Relaxed structures from a DFT study of the reaction N-H* + InCl3 → N-InCl2* + HCl (first ligand exchange) on β-Si3N4(0001) with 6.0 NH2 and 6.0 NH per nm²

They can include metastable forms, forms that only their symmetry keeps from distorting, and reference structures, such as a clean host or a free molecule. Many lattices were held, and may come from another functional. Learned potentials proposed many of the starting structures, and made any amorphous part.

A slab (3 Cl, 45 H, 1 In, 69 N and 45 Si atoms), relaxed in r2SCAN+rVV10 with the first 60 atoms held:
163
Lattice="13.1581 0 0 -6.5791 11.3953 0 0 0 25" pbc="T T F"
H 10.907 0.976 6
H 6.859 1.361 6
H 1.971 1.461 6
H 4.328 4.775 6
H 0.28 5.159 6
H 8.55 5.26 6
H -2.251 8.573 6
H 6.859 8.958 6
H 1.971 9.058 6
H 4.546 1.866 6.36
H -0.657 2.727 6.36
H 9.269 3.005 6.359
H -2.033 5.664 6.36
H 5.922 6.525 6.36
H 2.689 6.803 6.359
H 4.546 9.463 6.36
H -0.657 10.323 6.36
H -3.89 10.602 6.359
N 8.772 0 7.197
Si 10.487 0.212 7.197
Si 7.731 1.379 7.197
Si 1.52 2.207 7.197
N -0.203 2.392 7.197
N 4.609 2.426 7.197
N 8.752 2.779 7.197
N 2.193 3.798 7.197
Si 3.908 4.011 7.197
Si 1.152 5.177 7.197
Si 8.099 6.006 7.197
N -1.97 6.225 7.197
N 6.376 6.191 7.197
N 2.173 6.577 7.197
N -4.386 7.597 7.197
Si -2.672 7.809 7.197
Si 7.731 8.975 7.197
Si 1.52 9.804 7.197
N -0.203 9.989 7.197
N 4.609 10.023 7.197
N -4.406 10.375 7.197
N 4.386 0 8.649
N 10.985 1.02 8.649
N 1.97 1.372 8.649
N 6.783 1.406 8.649
Si 5.059 1.591 8.649
Si -1.152 2.42 8.649
Si 9.251 3.586 8.649
N -2.193 3.799 8.649
N 4.406 4.818 8.649
N 0.203 5.205 8.649
N 8.549 5.171 8.649
Si -1.52 5.389 8.649
Si 5.427 6.218 8.649
Si 2.672 7.384 8.649
N 4.386 7.597 8.649
N -2.173 8.617 8.649
N 1.97 8.969 8.649
N 6.782 9.003 8.649
Si 5.059 9.188 8.649
Si -1.152 10.017 8.649
Si -3.908 11.183 8.649
Si 10.496 0.197 10.1
Si 7.74 1.386 10.102
Si 1.5 2.207 10.097
N -0.224 2.392 10.091
N 4.616 2.408 10.101
N 8.758 2.79 10.097
N 2.19 3.794 10.129
Si 3.912 3.997 10.105
Si 1.16 5.191 10.103
Si 8.083 6.01 10.102
N -1.957 6.219 10.09
N 6.358 6.184 10.095
N 2.185 6.588 10.091
N -4.385 7.599 10.122
Si -2.665 7.799 10.101
Si 7.741 8.987 10.101
Si 1.508 9.803 10.102
N -0.218 9.991 10.094
N 4.624 10.01 10.096
N -4.397 10.392 10.097
N 2.198 11.394 10.127
Si -1.189 2.431 11.537
Si 9.239 3.621 11.547
Si 2.676 7.4 11.55
Si 5.087 9.169 11.548
N 11.002 1.001 11.563
N 1.92 1.366 11.566
N 6.806 1.408 11.562
Si 5.086 1.581 11.557
N -2.205 3.82 11.615
N 4.403 4.788 11.564
N 0.223 5.232 11.557
N 8.525 5.187 11.557
Si -1.496 5.399 11.551
Si 5.413 6.191 11.559
N 4.394 7.589 11.631
N -2.167 8.599 11.555
N 1.957 8.972 11.553
N 6.805 9.02 11.556
Si -1.159 10.001 11.557
Si -3.912 11.195 11.561
N -2.193 11.393 11.651
N 4.566 2.449 12.936
N -0.209 2.517 12.924
N 8.762 2.732 12.926
N -2.011 6.249 12.937
N 6.411 6.199 12.942
N 2.196 6.528 12.929
N -0.148 10.015 12.935
N 4.573 10.021 12.931
Si 10.498 0.189 13.002
Si 7.746 1.365 13.024
Si 1.475 2.254 12.981
Si 3.894 4.021 13.04
Si 1.152 5.186 13.032
Si 8.104 6.011 13.029
Si -2.679 7.817 13.019
Si 7.719 8.95 13.029
Si 1.547 9.799 13.022
N -4.394 10.321 12.957
N 2.187 3.792 13.172
N -4.381 7.595 13.162
N 2.209 11.393 13.158
H -0.495 3.315 13.504
H -2.384 5.607 13.637
H 2.936 6.502 13.631
H 6.061 6.857 13.64
H 4.171 9.384 13.62
H -3.599 10.197 13.592
H -0.509 10.65 13.645
H 4.449 1.839 13.736
H 9.277 3.024 13.751
H 1.637 0.287 14.226
N 0.18 5.107 14.426
N 8.641 5.2 14.447
N -2.251 8.733 14.418
N 6.731 8.857 14.431
N 2.113 8.986 14.429
N 11.084 0.853 14.536
N 1.61 1.289 14.464
N 6.78 1.336 14.458
N 4.302 4.887 14.461
H -0.539 5.787 14.61
H 1.806 8.039 14.605
H -1.268 8.895 14.59
H 6.109 9.623 14.647
H 6.246 2.168 14.674
H 5.261 5.123 14.665
H 8.199 4.35 14.762
H 10.523 1.646 14.855
H 2.371 1.511 15.102
H 10.906 0.121 15.23
H 8.885 5.778 15.239
H 7.281 1.027 15.283
H 3.773 4.648 15.292
H 0.602 4.752 15.28
H -2.727 8.462 15.269
H 7.23 8.6 15.274
H 2.136 9.53 15.282
In -0.208 1.772 15.78
Cl 11.126 3.357 16.227
Cl 1.465 3.192 16.904
Cl 6.221 11.136 17.045

A slab (3 Cl, 45 H, 1 In, 69 N and 45 Si atoms), relaxed in r2SCAN+rVV10 with the first 60 atoms held:
163
Lattice="13.1581 0 0 -6.5791 11.3953 0 0 0 25" pbc="T T F"
H 10.907 0.976 6
H 6.859 1.361 6
H 1.971 1.461 6
H 4.328 4.775 6
H 0.28 5.159 6
H 8.55 5.26 6
H -2.251 8.573 6
H 6.859 8.958 6
H 1.971 9.058 6
H 4.546 1.866 6.36
H -0.657 2.727 6.36
H 9.268 3.005 6.359
H -2.033 5.664 6.36
H 5.922 6.525 6.36
H 2.69 6.803 6.359
H 4.546 9.463 6.36
H -0.657 10.323 6.36
H -3.89 10.602 6.359
N 8.772 0 7.197
Si 10.487 0.212 7.197
Si 7.731 1.378 7.197
Si 1.52 2.207 7.197
N -0.203 2.392 7.197
N 4.609 2.426 7.197
N 8.752 2.779 7.197
N 2.193 3.798 7.197
Si 3.908 4.011 7.197
Si 1.152 5.177 7.197
Si 8.099 6.006 7.197
N -1.97 6.225 7.197
N 6.376 6.19 7.197
N 2.173 6.577 7.197
N -4.386 7.597 7.197
Si -2.672 7.809 7.197
Si 7.731 8.975 7.197
Si 1.52 9.804 7.197
N -0.203 9.989 7.197
N 4.609 10.023 7.197
N -4.406 10.375 7.197
N 4.386 0 8.649
N 10.985 1.02 8.649
N 1.97 1.372 8.649
N 6.782 1.406 8.649
Si 5.059 1.591 8.649
Si -1.152 2.42 8.649
Si 9.251 3.586 8.649
N -2.193 3.798 8.649
N 4.406 4.818 8.649
N 0.203 5.205 8.649
N 8.549 5.171 8.649
Si -1.52 5.39 8.649
Si 5.427 6.218 8.649
Si 2.672 7.384 8.649
N 4.386 7.597 8.649
N -2.173 8.617 8.649
N 1.97 8.969 8.649
N 6.782 9.003 8.649
Si 5.059 9.188 8.649
Si -1.152 10.017 8.649
Si -3.908 11.183 8.649
N 8.77 0 10.127
Si 10.491 0.207 10.103
Si 7.738 1.394 10.103
Si 1.505 2.206 10.103
N -0.219 2.391 10.094
N 4.62 2.41 10.097
N 8.759 2.794 10.094
N 2.192 3.797 10.128
Si 3.913 3.994 10.101
Si 1.156 5.184 10.101
Si 8.089 6.007 10.102
N -1.962 6.214 10.093
N 6.363 6.189 10.092
N 2.18 6.586 10.088
N -4.384 7.599 10.129
Si -2.664 7.799 10.104
Si 7.74 8.987 10.105
Si 1.505 9.808 10.089
N -0.219 9.985 10.1
N 4.611 10.01 10.101
N -4.397 10.391 10.097
Si 5.419 6.198 11.549
Si 2.679 7.391 11.538
N 1.964 8.971 11.539
N 10.972 1.019 11.552
N 1.957 1.378 11.556
N 6.802 1.417 11.559
Si 5.083 1.587 11.562
Si -1.165 2.413 11.556
Si 9.247 3.604 11.557
N -2.193 3.804 11.644
N 4.407 4.8 11.551
N 0.213 5.227 11.553
N 8.529 5.176 11.555
Si -1.507 5.391 11.556
N 4.392 7.59 11.639
N -2.168 8.598 11.562
N 6.798 9.008 11.563
Si 5.079 9.181 11.554
Si -1.161 9.998 11.567
Si -3.908 11.202 11.559
N -2.185 11.393 11.658
N -0.154 2.426 12.932
N 4.572 2.458 12.939
N 8.754 2.734 12.939
N 6.423 6.209 12.932
N -2.02 6.255 12.937
N 2.195 6.515 12.934
N 4.571 10.057 12.933
N -4.41 10.333 12.942
Si 10.496 0.242 13.031
Si 7.725 1.378 13.033
Si 1.54 2.213 13.021
Si 3.899 4.022 13.018
Si 1.136 5.155 13.019
Si 8.118 6.001 13.024
Si -2.685 7.825 13.031
Si 7.737 8.963 13.023
Si 1.545 9.847 12.963
N -0.146 9.992 12.959
N 8.785 0.008 13.172
N 2.195 3.804 13.167
N 8.765 7.592 13.173
H 4.16 1.827 13.63
H 9.499 2.702 13.638
H -0.492 3.1 13.623
H -2.424 5.618 13.625
H 3 6.365 13.552
H -3.649 10.277 13.623
H -0.478 10.685 13.637
H 6.018 6.793 13.657
H 4.966 9.647 13.776
H 1.838 7.883 14.119
H 3.105 8.879 14.3
N 10.94 1.114 14.436
N 6.731 1.288 14.42
N 2.113 1.398 14.426
N 4.32 4.947 14.415
N 0.141 5.107 14.42
N 8.669 5.183 14.433
N -2.286 8.736 14.43
N 2.081 8.865 14.361
H 11.911 1.371 14.548
H -0.537 5.851 14.523
N 6.758 8.977 14.465
H 1.844 0.437 14.578
H 6.04 2 14.598
H 8.368 4.235 14.609
H 5.299 5.077 14.628
H -1.338 9.007 14.64
H 6.549 9.883 14.87
H 7.103 8.377 15.204
H 10.547 0.761 15.302
H 7.098 0.884 15.27
H 2.086 1.935 15.283
H 3.789 4.744 15.252
H 0.655 4.993 15.286
H 8.723 5.727 15.282
H -2.787 8.506 15.277
In 1.758 9.117 16.506
Cl -0.262 10.252 16.885
Cl 3.701 10.321 17.106
Cl 1.788 6.86 17.194

A slab (3 Cl, 45 H, 1 In, 69 N and 45 Si atoms), relaxed in r2SCAN+rVV10 with the first 60 atoms held:
163
Lattice="13.1581 0 0 -6.5791 11.3953 0 0 0 25" pbc="T T F"
H 10.907 0.976 6
H 6.859 1.361 6
H 1.971 1.461 6
H 4.328 4.775 6
H 0.28 5.159 6
H 8.55 5.26 6
H -2.251 8.573 6
H 6.859 8.958 6
H 1.971 9.058 6
H 4.546 1.866 6.36
H -0.657 2.727 6.36
H 9.269 3.005 6.359
H -2.033 5.664 6.36
H 5.922 6.525 6.36
H 2.689 6.803 6.359
H 4.546 9.463 6.36
H -0.657 10.323 6.36
H -3.89 10.602 6.359
N 8.772 0 7.197
Si 10.487 0.212 7.197
Si 7.731 1.379 7.197
Si 1.52 2.207 7.197
N -0.203 2.392 7.197
N 4.609 2.426 7.197
N 8.752 2.779 7.197
N 2.193 3.798 7.197
Si 3.908 4.011 7.197
Si 1.152 5.177 7.197
Si 8.099 6.006 7.197
N -1.97 6.225 7.197
N 6.376 6.191 7.197
N 2.173 6.577 7.197
N -4.386 7.597 7.197
Si -2.672 7.809 7.197
Si 7.731 8.975 7.197
Si 1.52 9.804 7.197
N -0.203 9.989 7.197
N 4.609 10.023 7.197
N -4.406 10.375 7.197
N 4.386 0 8.649
N 10.985 1.02 8.649
N 1.97 1.372 8.649
N 6.783 1.406 8.649
Si 5.059 1.591 8.649
Si -1.152 2.42 8.649
Si 9.251 3.586 8.649
N -2.193 3.799 8.649
N 4.406 4.818 8.649
N 0.203 5.205 8.649
N 8.549 5.171 8.649
Si -1.52 5.389 8.649
Si 5.427 6.218 8.649
Si 2.672 7.384 8.649
N 4.386 7.597 8.649
N -2.173 8.617 8.649
N 1.97 8.969 8.649
N 6.782 9.003 8.649
Si 5.059 9.188 8.649
Si -1.152 10.017 8.649
Si -3.908 11.183 8.649
N 8.774 0 10.128
Si 10.495 0.2 10.102
Si 7.742 1.391 10.1
Si 1.505 2.209 10.104
N -0.221 2.392 10.097
N 4.616 2.416 10.092
N 8.761 2.795 10.097
N 2.191 3.799 10.129
Si 3.911 4.001 10.101
Si 1.157 5.189 10.104
Si 8.082 6.004 10.103
N -1.958 6.213 10.1
N 6.359 6.189 10.094
N 2.179 6.589 10.092
N -4.385 7.595 10.127
Si -2.668 7.795 10.089
Si 7.734 8.982 10.103
Si 1.511 9.805 10.101
N -0.215 9.99 10.088
N 4.618 10.01 10.094
N -4.395 10.383 10.1
Si 5.081 1.594 11.549
N -2.172 8.611 11.54
Si -1.161 10.02 11.538
N 4.389 0.008 11.638
N 10.986 1.005 11.555
N 1.959 1.383 11.563
N 6.797 1.416 11.551
Si -1.169 2.409 11.558
Si 9.242 3.609 11.561
N 4.411 4.799 11.554
N 0.217 5.218 11.561
N 8.53 5.182 11.559
Si -1.499 5.39 11.566
Si 5.413 6.206 11.557
Si 2.664 7.395 11.555
N 4.381 7.594 11.644
N 1.945 8.966 11.553
N 6.79 8.993 11.551
Si 5.072 9.18 11.555
Si -3.911 11.203 11.554
N -2.195 3.806 11.658
N -0.165 2.409 12.941
N 4.57 2.458 12.931
N 8.742 2.731 12.938
N 6.414 6.213 12.939
N 2.173 6.518 12.936
N -0.161 10.038 12.934
N 4.555 10.049 12.931
N -4.416 10.325 12.934
Si 10.471 0.228 13.021
Si 7.725 1.366 13.018
Si 1.527 2.219 13.022
Si 3.903 4.03 13.023
Si 1.145 5.157 13.03
Si 8.103 6.001 13.033
N -2 6.272 12.959
Si -2.72 7.809 12.964
Si 7.701 8.968 13.031
Si 1.546 9.801 13.019
N 2.202 3.795 13.172
N 8.759 7.603 13.172
N 2.187 11.393 13.166
H 9.492 2.693 13.63
H -0.497 3.097 13.622
H -2.432 5.638 13.637
H 2.926 6.487 13.624
H 6.068 6.872 13.638
H 4.144 9.42 13.624
H -0.434 10.809 13.553
H 4.267 1.815 13.657
H -4.259 10.873 13.776
H -1.166 9.042 14.122
H -2.662 9.64 14.308
N 10.89 1.133 14.425
N 6.714 1.267 14.415
N 4.335 4.917 14.431
N 0.157 5.046 14.428
N 8.677 5.185 14.42
N -2.138 8.76 14.365
N 6.723 8.915 14.435
N 2.086 8.964 14.42
N 2.003 1.364 14.465
H 1.782 8.004 14.522
H 11.857 1.378 14.579
H 6.113 2.05 14.63
H 8.404 4.232 14.602
H 5.307 5.126 14.609
H -0.552 5.733 14.639
H 6.018 9.629 14.55
H 1.322 0.731 14.87
H 2.352 1.962 15.204
H 10.437 0.842 15.281
H 7.154 0.904 15.251
H 0.606 4.727 15.275
H 3.835 4.694 15.28
H 8.84 5.707 15.27
H 7.225 8.748 15.301
H 1.927 9.465 15.287
In -2.186 8.348 16.51
Cl -2.143 6.03 16.883
Cl -4.209 9.412 17.114
Cl -0.257 9.52 17.196

A slab (2 Cl, 44 H, 1 In, 69 N and 45 Si atoms), relaxed in r2SCAN+rVV10 with the first 60 atoms held:
161
Lattice="13.1581 0 0 -6.5791 11.3953 0 0 0 25" pbc="T T F"
H 10.907 0.976 6
H 6.859 1.361 6
H 1.971 1.461 6
H 4.328 4.775 6
H 0.28 5.159 6
H 8.55 5.26 6
H -2.251 8.573 6
H 6.859 8.958 6
H 1.971 9.058 6
H 4.546 1.866 6.36
H -0.657 2.727 6.36
H 9.269 3.005 6.359
H -2.033 5.664 6.36
H 5.922 6.525 6.36
H 2.689 6.803 6.359
H 4.546 9.463 6.36
H -0.657 10.323 6.36
H -3.89 10.602 6.359
N 8.772 0 7.197
Si 10.487 0.212 7.197
Si 7.731 1.379 7.197
Si 1.52 2.207 7.197
N -0.203 2.392 7.197
N 4.609 2.426 7.197
N 8.752 2.779 7.197
N 2.193 3.798 7.197
Si 3.908 4.011 7.197
Si 1.152 5.177 7.197
Si 8.099 6.006 7.197
N -1.97 6.225 7.197
N 6.376 6.191 7.197
N 2.173 6.577 7.197
N -4.386 7.597 7.197
Si -2.672 7.809 7.197
Si 7.731 8.975 7.197
Si 1.52 9.804 7.197
N -0.203 9.989 7.197
N 4.609 10.023 7.197
N -4.406 10.375 7.197
N 4.386 0 8.649
N 10.985 1.02 8.649
N 1.97 1.372 8.649
N 6.783 1.406 8.649
Si 5.059 1.591 8.649
Si -1.152 2.42 8.649
Si 9.251 3.586 8.649
N -2.193 3.799 8.649
N 4.406 4.818 8.649
N 0.203 5.205 8.649
N 8.549 5.171 8.649
Si -1.52 5.389 8.649
Si 5.427 6.218 8.649
Si 2.672 7.384 8.649
N 4.386 7.597 8.649
N -2.173 8.617 8.649
N 1.97 8.969 8.649
N 6.782 9.003 8.649
Si 5.059 9.188 8.649
Si -1.152 10.017 8.649
Si -3.908 11.183 8.649
Si 10.493 0.202 10.093
Si 7.743 1.391 10.097
Si 1.508 2.209 10.1
N -0.214 2.403 10.086
N 4.614 2.41 10.087
N 8.754 2.799 10.094
N 2.193 3.8 10.126
Si 3.914 3.999 10.107
Si 1.159 5.188 10.102
Si 8.085 6.009 10.103
N -1.961 6.215 10.094
N 6.357 6.195 10.105
N 2.185 6.591 10.098
N -4.388 7.6 10.133
Si -2.666 7.797 10.102
Si 7.732 8.985 10.104
Si 1.509 9.806 10.095
N -0.216 9.975 10.097
N 4.617 10.009 10.1
N -4.405 10.387 10.096
N 2.194 11.393 10.121
N 10.968 1.042 11.517
N 1.954 1.373 11.55
N 6.795 1.403 11.542
Si 5.077 1.558 11.528
Si -1.163 2.424 11.542
Si 9.245 3.61 11.555
N -2.193 3.812 11.644
N 4.403 4.795 11.569
N 0.219 5.239 11.558
N 8.538 5.188 11.557
Si -1.503 5.395 11.559
Si 5.409 6.2 11.567
Si 2.675 7.398 11.554
N -2.167 8.588 11.564
N 1.965 8.974 11.553
N 6.787 9.005 11.567
Si 5.061 9.215 11.591
Si -1.157 9.987 11.561
Si -3.915 11.198 11.555
N -2.192 11.368 11.635
N 4.387 7.604 11.68
N -0.146 2.432 12.913
N 4.565 2.402 12.896
N 8.732 2.751 12.937
N 6.422 6.208 12.945
N -2.016 6.251 12.948
N 4.576 10.103 12.948
N -4.417 10.329 12.947
Si 10.489 0.268 12.988
Si 7.712 1.384 13.013
Si 1.544 2.215 13.013
Si 3.912 3.96 13.029
Si 1.149 5.157 13.02
Si 8.113 5.996 13.031
N 2.181 6.534 12.955
Si -2.683 7.819 13.028
Si 7.736 8.955 13.002
Si 1.56 9.847 12.982
N -0.142 10.003 12.951
N 2.199 3.806 13.147
N 8.776 0.028 13.158
N 8.765 7.591 13.182
H 4.193 1.783 13.614
H 9.508 2.661 13.603
H -0.49 3.097 13.607
H -2.426 5.612 13.63
H 2.942 6.491 13.63
H -3.65 10.274 13.622
H -0.469 10.715 13.61
H 5.932 6.439 13.804
N 10.885 1.252 14.345
N 6.72 1.279 14.423
N 2.116 1.413 14.422
N 0.16 5.085 14.427
N 8.661 5.181 14.443
N -2.264 8.739 14.426
H 11.867 1.453 14.475
N 4.443 4.514 14.542
H 1.789 8.024 14.474
N 2.104 8.994 14.453
N 6.799 9.059 14.532
H 1.833 0.469 14.627
H 6.039 2.01 14.584
H 8.401 4.214 14.573
H -0.517 5.818 14.582
H -1.289 8.975 14.556
H 5.429 4.655 14.705
In 4.44 9.153 14.802
H 6.973 9.971 14.952
H 3.916 5.143 15.127
H 10.497 0.919 15.221
H 7.128 8.367 15.202
H 7.237 1.077 15.271
H 2.216 1.979 15.254
H 0.632 4.821 15.281
H 8.627 5.704 15.307
H -2.688 8.427 15.29
H 1.756 9.469 15.284
Cl 4.599 7.125 16.077
Cl 4.287 10.549 16.764

A slab (2 Cl, 44 H, 1 In, 69 N and 45 Si atoms), relaxed in r2SCAN+rVV10 with the first 60 atoms held:
161
Lattice="13.1581 0 0 -6.5791 11.3953 0 0 0 25" pbc="T T F"
H 10.907 0.976 6
H 6.859 1.361 6
H 1.971 1.461 6
H 4.328 4.775 6
H 0.28 5.159 6
H 8.55 5.26 6
H -2.251 8.573 6
H 6.859 8.958 6
H 1.971 9.058 6
H 4.546 1.866 6.36
H -0.657 2.727 6.36
H 9.268 3.005 6.359
H -2.033 5.664 6.36
H 5.922 6.525 6.36
H 2.69 6.803 6.359
H 4.546 9.463 6.36
H -0.657 10.323 6.36
H -3.89 10.602 6.359
N 8.772 0 7.197
Si 10.487 0.212 7.197
Si 7.731 1.378 7.197
Si 1.52 2.207 7.197
N -0.203 2.392 7.197
N 4.609 2.426 7.197
N 8.752 2.779 7.197
N 2.193 3.798 7.197
Si 3.908 4.011 7.197
Si 1.152 5.177 7.197
Si 8.099 6.006 7.197
N -1.97 6.225 7.197
N 6.376 6.19 7.197
N 2.173 6.577 7.197
N -4.386 7.597 7.197
Si -2.672 7.809 7.197
Si 7.731 8.975 7.197
Si 1.52 9.804 7.197
N -0.203 9.989 7.197
N 4.609 10.023 7.197
N -4.406 10.375 7.197
N 4.386 0 8.649
N 10.985 1.02 8.649
N 1.97 1.372 8.649
N 6.782 1.406 8.649
Si 5.059 1.591 8.649
Si -1.152 2.42 8.649
Si 9.251 3.586 8.649
N -2.193 3.798 8.649
N 4.406 4.818 8.649
N 0.203 5.205 8.649
N 8.549 5.171 8.649
Si -1.52 5.39 8.649
Si 5.427 6.218 8.649
Si 2.672 7.384 8.649
N 4.386 7.597 8.649
N -2.173 8.617 8.649
N 1.97 8.969 8.649
N 6.782 9.003 8.649
Si 5.059 9.188 8.649
Si -1.152 10.017 8.649
Si -3.908 11.183 8.649
N 8.77 0 10.122
Si 10.492 0.196 10.098
Si 7.738 1.387 10.094
Si 1.506 2.207 10.106
N -0.22 2.395 10.088
N 4.615 2.409 10.097
N 8.748 2.796 10.097
N 2.194 3.797 10.126
Si 3.913 3.999 10.102
Si 1.159 5.187 10.1
Si 8.086 6.008 10.102
N -1.961 6.218 10.096
N 6.363 6.188 10.094
N 2.188 6.581 10.087
N -4.382 7.598 10.133
Si -2.663 7.804 10.105
Si 7.74 8.987 10.103
Si 1.507 9.803 10.094
N -0.219 9.99 10.101
N 4.627 10.011 10.094
N -4.392 10.389 10.105
N 10.976 1.01 11.544
Si -1.188 2.419 11.53
N 0.211 5.217 11.549
Si 2.681 7.392 11.543
N 1.996 8.972 11.519
N 1.951 1.385 11.568
N 6.79 1.409 11.552
Si 5.069 1.581 11.553
Si 9.228 3.605 11.561
N 10.942 3.809 11.636
N 4.428 4.787 11.558
N 8.523 5.18 11.564
Si -1.504 5.386 11.554
Si 5.424 6.201 11.56
N 4.398 7.59 11.645
N -2.171 8.611 11.569
N 6.804 9.005 11.558
Si 5.083 9.181 11.556
Si -1.128 10.002 11.592
Si -3.914 11.207 11.567
N -2.187 11.39 11.679
N -0.2 2.436 12.897
N 6.423 6.217 12.948
N -2.005 6.254 12.947
N 2.178 6.507 12.913
N -0.118 9.98 12.95
N 4.593 10.054 12.938
N -4.413 10.328 12.947
Si 10.5 0.226 13.015
Si 7.747 1.324 12.982
Si 1.477 2.228 13.027
N 4.565 2.439 12.953
N 8.734 2.719 12.95
Si 3.891 4.023 13.019
Si 1.145 5.152 13.012
Si 8.115 6.012 13.028
Si -2.689 7.814 13.003
Si 7.716 8.968 13.032
Si 1.566 9.774 12.99
N 2.196 3.791 13.146
N -4.385 7.607 13.185
N 2.213 11.378 13.159
H 4.13 1.801 13.617
H 9.513 2.648 13.611
H -0.551 3.065 13.617
H -2.443 5.618 13.617
H 2.926 6.473 13.608
H 6.073 6.891 13.63
H 4.132 9.427 13.605
H -3.95 10.622 13.801
N 2.218 8.938 14.347
N 10.904 1.136 14.426
N 6.728 1.286 14.447
N 4.326 4.909 14.43
N 0.165 5.051 14.421
N 8.701 5.189 14.427
N 6.737 8.898 14.444
N 1.718 1.495 14.537
H 6.042 2.042 14.451
H 1.901 7.987 14.477
N -2.123 8.57 14.533
H 11.878 1.35 14.595
H 8.414 4.229 14.562
H 5.3 5.127 14.585
H -0.532 5.75 14.619
H 6.033 9.61 14.583
H 1.387 0.56 14.719
In -0.866 10.58 14.806
H -1.415 7.961 14.944
H 2.497 1.702 15.14
H -2.882 8.627 15.209
H 2.126 9.442 15.223
H 10.459 0.796 15.27
H 7.306 1.359 15.284
H 3.865 4.621 15.283
H 0.604 4.687 15.254
H 8.646 5.716 15.289
H 7.205 8.655 15.306
Cl 3.861 0.022 16.081
Cl 0.456 10.089 16.766

A slab (2 Cl, 44 H, 1 In, 69 N and 45 Si atoms), relaxed in r2SCAN+rVV10 with the first 60 atoms held:
161
Lattice="13.1581 0 0 -6.5791 11.3953 0 0 0 25" pbc="T T F"
H 10.907 0.976 6
H 6.859 1.361 6
H 1.971 1.461 6
H 4.328 4.775 6
H 0.28 5.159 6
H 8.55 5.26 6
H -2.251 8.573 6
H 6.859 8.958 6
H 1.971 9.058 6
H 4.546 1.866 6.36
H -0.657 2.727 6.36
H 9.268 3.005 6.359
H -2.033 5.664 6.36
H 5.922 6.525 6.36
H 2.69 6.803 6.359
H 4.546 9.463 6.36
H -0.657 10.323 6.36
H -3.89 10.602 6.359
N 8.772 0 7.197
Si 10.487 0.212 7.197
Si 7.731 1.378 7.197
Si 1.52 2.207 7.197
N -0.203 2.392 7.197
N 4.609 2.426 7.197
N 8.752 2.779 7.197
N 2.193 3.798 7.197
Si 3.908 4.011 7.197
Si 1.152 5.177 7.197
Si 8.099 6.006 7.197
N -1.97 6.225 7.197
N 6.376 6.19 7.197
N 2.173 6.577 7.197
N -4.386 7.597 7.197
Si -2.672 7.809 7.197
Si 7.731 8.975 7.197
Si 1.52 9.804 7.197
N -0.203 9.989 7.197
N 4.609 10.023 7.197
N -4.406 10.375 7.197
N 4.386 0 8.649
N 10.985 1.02 8.649
N 1.97 1.372 8.649
N 6.782 1.406 8.649
Si 5.059 1.591 8.649
Si -1.152 2.42 8.649
Si 9.251 3.586 8.649
N -2.193 3.798 8.649
N 4.406 4.818 8.649
N 0.203 5.205 8.649
N 8.549 5.171 8.649
Si -1.52 5.39 8.649
Si 5.427 6.218 8.649
Si 2.672 7.384 8.649
N 4.386 7.597 8.649
N -2.173 8.617 8.649
N 1.97 8.969 8.649
N 6.782 9.003 8.649
Si 5.059 9.188 8.649
Si -1.152 10.017 8.649
Si -3.908 11.183 8.649
Si 10.493 0.202 10.102
Si 7.742 1.389 10.099
Si 1.505 2.21 10.1
N -0.222 2.383 10.097
N 4.62 2.421 10.089
N 8.761 2.794 10.094
N 2.19 3.797 10.108
Si 3.908 4.004 10.101
Si 1.157 5.183 10.098
Si 8.08 6.006 10.101
N -1.963 6.213 10.099
N 6.358 6.192 10.096
N 2.179 6.589 10.102
N -4.385 7.596 10.13
Si -2.668 7.795 10.093
Si 7.735 8.983 10.101
Si 1.513 9.803 10.109
N -0.216 9.986 10.096
N 4.619 10.012 10.096
N -4.392 10.381 10.1
N 2.195 11.394 10.123
N 6.802 1.414 11.549
Si 5.085 1.603 11.546
N 4.391 4.813 11.549
N 0.206 5.178 11.538
Si -1.169 10.024 11.543
Si -3.908 11.209 11.55
N 4.39 0.016 11.63
N 10.984 0.999 11.559
N 1.96 1.382 11.553
Si -1.163 2.402 11.563
Si 9.246 3.605 11.554
N 8.535 5.181 11.555
Si -1.498 5.379 11.557
Si 5.402 6.207 11.556
Si 2.655 7.395 11.572
N 4.379 7.601 11.641
N -2.171 8.612 11.552
N 1.946 8.982 11.576
N 6.793 8.995 11.554
Si 5.073 9.178 11.551
N -2.194 3.798 11.657
N -0.162 2.383 12.949
N 4.577 2.477 12.916
N 8.747 2.741 12.935
N 6.415 6.214 12.934
N 2.124 6.539 12.947
N 4.562 10.054 12.934
N -4.403 10.329 12.932
Si 10.464 0.231 13.024
Si 7.725 1.381 13.022
Si 1.538 2.226 13.009
Si 3.893 4.038 13.032
Si 1.136 5.156 13.009
Si 8.104 6.002 13.019
N -1.995 6.264 12.952
Si -2.701 7.81 12.973
Si 7.722 8.975 13.019
Si 1.516 9.817 13.041
N -0.201 10.04 12.964
N 2.194 3.807 13.107
N 8.762 0.003 13.158
N 8.764 7.601 13.165
H -0.475 10.85 13.534
H 9.495 2.706 13.629
H -0.475 3.094 13.618
H -2.42 5.629 13.631
H 4.36 1.853 13.686
H 6.047 6.835 13.652
H 4.331 9.417 13.689
H 2.103 7.167 13.76
H -4.244 10.887 13.769
N 10.88 1.113 14.437
N 6.728 1.323 14.407
N 0.152 4.993 14.404
N 8.683 5.194 14.426
N 6.754 8.95 14.448
N 2.03 1.387 14.456
N 4.378 4.699 14.535
N -2.183 8.636 14.495
N 1.727 8.902 14.488
H -2.466 9.618 14.46
H 11.828 1.408 14.608
H 6.12 2.092 14.645
H 8.384 4.242 14.588
H 5.354 4.951 14.621
H 6.157 9.745 14.627
H -0.536 5.687 14.651
H 1.299 0.858 14.918
H 3.803 5.438 14.917
H 2.469 1.988 15.145
H 2.442 9.199 15.144
H 7.023 0.817 15.231
H 0.661 4.731 15.24
H -2.742 8.225 15.246
H 10.359 0.925 15.281
H 8.671 5.73 15.284
H 7.234 8.659 15.29
In -0.145 8.748 15.407
Cl -0.642 10.638 16.803
Cl -0.534 6.923 16.903
